Simulation summary

According to r²SCAN, double perovskite Sr2LuReO6 has a ΘCW of -6.9 K.
According to r²SCAN, La4Ga2C (space group I4/mmm) has a worst-axis ρ0λ of 353 ×10⁻¹⁶ Ω m².